Simulation summary

crystal; symmetry; method; result
hexagonal Ca₆NiN₅; P6₃/mcm, No. 193; r2SCAN and HSE06; "frequency ω of the strongest infrared-active mode 636 cm^-1; band strength A of the most intense IR absorption 2648 km/mol; total IR intensity 10259 km/mol; highest polar LO phonon frequency 695 cm^-1"
Cr2TiS4; C2/m; DFT-r2SCAN; "mean phonon frequency ⟨ω⟩ for Cr atoms 221 cm^-1; mean phonon frequency ⟨ω⟩ for Ti atoms 202 cm^-1; mean phonon frequency ⟨ω⟩ for S atoms 261 cm^-1"